Task: estimate the transition-state theory on optB88-vdW//r²SCAN+rVV10 result for the reaction C3H7ClSi* → C3H7* + ClSi* at a full inhibitor layer of trichloro(propyl)silane (bound by Si(nPr)Cl3 → SiC3H7Cl* + 2 Cl*; 1.3 per nm²) on clean Ru(0001) surface (1.57 nm² supercell) (remark: r2SCAN+rVV10 missed its lab check on layers' densities and losses; a higher saddle may lie on the way; an unconfirmed saddle; the product can fall back, so it assumes a further step that takes 1 s; the products may lie far above their lowest places; with estimated vibrations).
Answer: log10 of the net rate per site in s⁻¹, ignoring competing reactions (150 °C) -3.7, log10 of the net rate per site in s⁻¹, ignoring competing reactions (250 °C) -3.0, log10 of the net rate per site in s⁻¹, ignoring competing reactions (350 °C) -2.5 and log10 of the net rate per site in s⁻¹, ignoring competing reactions (450 °C) -2.2

Task: estimate the LAK on r²SCAN geometries result for a Ga atom (bonded to 4 O at 1.81 to 1.88 Å) in underdense amorphous InGaZnO4 of density 4.75 g/cm³ (quenched structure 3, no defects) (remark: such values missed their lab check; a learned potential made the glass; the sign means little, as η is near 1).
Answer: quadrupole coupling C_Q of ⁷¹Ga -8.9 MHz

Task: estimate the transition-state theory on r²SCAN+rVV10 result for the reaction O-H* + HfCl4 → O-HfCl3* + HCl at a full inhibitor layer of acetylacetone (enol) (bound by Hacac + OH* → C5H7O2* + H2O; 3.3 per nm²), less one molecule per cell, on a-HfO2 with an OH site density of 6.7 sites/nm² (supercell area 1.19 nm², p_gas = 10 Pa) (remark: not checked against measurements; from a constrained structure, not a true saddle; one patch of a glass that a learned potential made; the true top may be higher; with estimated vibrations).
Answer: log10 of the prefactor of the reaction from the adsorbed state in s⁻¹ (250 °C) 13.1

Task: estimate the r²SCAN ΔSCF result for the oxygen self-interstitial in MgO (charge -2, atom: O with 4 Mg at 1.83 Å and 4 O at 2.31 Å, part of the defect) (remark: such values missed their lab check).
Answer: core-level O 1s binding-energy shift (relative to the perfect crystal) -4.42 eV, initial-state part of the O 1s shift (relative to the perfect crystal) -4.78 eV and final-state (screening) part of the O 1s shift (relative to the perfect crystal) 0.36 eV

Task: estimate the HISS result for a regular As-As bond near the interface of Al2O3 on As-terminated In0.5Ga0.5As(001) (1.2 Å into the In0.5Ga0.5As from interface 2, the lower As-terminated (001) face of In0.5Ga0.5As against Al2O3, total charge 0, reaction: As-As + H2O → As-OH + H-As) (remark: one path at one site in one model; an end point may not be fully relaxed; the end is hardly a minimum; more than one step, with one saddle converged; not checked against measurements).
Answer: reverse barrier 0.05 eV

Q: What does B2GP-PLYP-D3(BJ)//ωB97X-D3(BJ) give for the gas-phase dissociation SbH2Ph → SbH2 + Ph (remark: not checked against measurements)?
A: The bond dissociation energy at 0 K is 2.86 eV.

Q: What does RPBE-D3//r²SCAN+rVV10 give for SiH3(NMe2) adsorbed on α-cristobalite SiO2(101) with 4.9 Si-CH3 per nm² (molecularly adsorbed at 0.61 per nm²) (remark: not checked against measurements)?
A: The adsorption energy (negative if bound) is -0.38 eV.

Task: estimate the optB88-vdW//r²SCAN+rVV10 result for the reaction Ru(EtCp)2 → C14H17Ru* + H* (by C-H scission; Ru(EtCp)2 = bis(ethylcyclopentadienyl)ruthenium) at a full inhibitor layer of butylphosphonic acid (bound by BuPO3H2 → PC4H10O3* + ½ H2; 5.4 per nm²), less one molecule per cell, on clean W(110) surface (1.48 nm² supercell) (remark: not checked against measurements; the reference layer relaxed to a lower form).
Answer: reaction energy (from the separated reactants to the adsorbed products) 0.95 eV

Task: estimate the transition-state theory on r²SCAN+rVV10 result for the reaction B-O + H2O → B-OH + H-O of one molecule with one B-O bond in borosilicate glass with four B to 15 Si (modelled as Si30B8O72) (at one 1.36 Å bond picked as typical, with the attacked B bonded to 3 O, and the leaving O to 1 B and 1 Si at an angle of 125° to the bond) (remark: not checked against measurements; the glass is a bond-switching model; may be several orders of magnitude too high; no tunnelling or back reaction).
Answer: log10 of the rate constant in s⁻¹ (once the molecule is beside the bond, 25 °C) -4.2 and log10 of the rate per bond in s⁻¹ (in equilibrium with the gas at 1 bar, 25 °C) -6.2

Q: What does transition-state theory on HSE06-D3(BJ)//r²SCAN+rVV10 give for HfCl4 adsorbed on a full inhibitor layer of butylphosphonic acid (bound by BuPO3H2 + OH* → PC4H10O3* + H2O; 5.4 per nm²), less one molecule per cell, on amorphous Al2O3 with 7.2 OH per nm² (1.11 nm² cell) (remark: not checked against measurements; it binds more strongly between the inhibitors; one patch of a glass that a learned potential made; rates may be too high at low temperature; the reference layer relaxed to a lower form; the slab has a lower form; with estimated vibrations)?
A: The Arrhenius activation energy of molecular desorption (250 °C) is 0.86 eV, the log10 of the rate constant of molecular desorption in s⁻¹ (150 °C) is 7.3, the log10 of the rate constant of molecular desorption in s⁻¹ (250 °C) is 9.3 and the log10 of the rate constant of molecular desorption in s⁻¹ (350 °C) is 10.6.

Q: What does RPBE//rev-vdW-DF2 give for the Ir(CO) adsorbate on Ir(211) (remark: the same calculation in rev-vdW-DF2 missed its lab check)?
A: The formation energy (against Ir(s), CH4(g), H2O(g) and H2(g)) is 1.05 eV.

Q: What does r²SCAN+rVV10 give for polar Pca2₁ Hf0.5Zr0.5O2 containing Y on 6.25% of cation sites together with compensating O-site vacancies on 1.56% of O sites ((001) thin film under -2% biaxial strain, one quasirandom Hf15Zr15Y2O63 supercell)?
A: The mean Bader charge of Y is 2.23 e, the mean Bader charge of Hf is 2.72 e, the mean Bader charge of Zr is 2.68 e and the mean Bader charge of O is -1.36 e.

Q: What does CCSD(T)//ωB97X-D3(BJ) give for the gas-phase dissociative ionization e⁻ + AsHMe → AsMe + H⁺ + 2 e⁻ (remark: not checked against measurements)?
A: The thermochemical threshold energy at 0 K is 16.46 eV.

Task: estimate the rev-vdW-DF2 result for Co_6 on fully CH3-terminated Si(111) (one CH3 on each top Si atom) (lowest-energy structure found, unreacted with the surface) (remark: the same calculation in r2SCAN+rVV10 missed its lab check; a larger cell may hold a lower, longer shape; rests on an intact structure that is metastable against reacting with the surface).
Answer: energy per atom relative to the bulk metal 2.29 eV, binding energy per atom against free atoms (positive if bound) 2.88 eV, energy to split into adsorbed clusters of 4 and 2 atoms -4.64 eV and energy to split into adsorbed clusters of 3 and 3 atoms -5.17 eV

Q: What does PBEsol + Boltzmann transport with a constant relaxation time give for ScRuP in P-62m (r2SCAN structure) (remark: the same calculation in r2SCAN missed its lab check on Hall coefficients for a constant mean free path; so anisotropic that a polycrystal's value can lie far from the mean)?
A: The ordinary weak-field Hall coefficient at 295 K (negative if electron-like) (field along a) is 0.393 ×10⁻¹⁰ m³/C, the ordinary weak-field Hall coefficient at 295 K (negative if electron-like) (field along c) is 39.4 ×10⁻¹⁰ m³/C and the ordinary weak-field Hall coefficient at 295 K (negative if electron-like) (averaged over directions) is 13.4 ×10⁻¹⁰ m³/C.

Q: What does r²SCAN+rVV10//rev-vdW-DF2 give for the AlCl adsorbate on Mo(321) (remark: the same calculation in rev-vdW-DF2 missed its lab check)?
A: The adsorption energy (negative if bound) is -4.20 eV and the formation energy (against Al(s), HCl(g) and H2(g)) is -3.43 eV.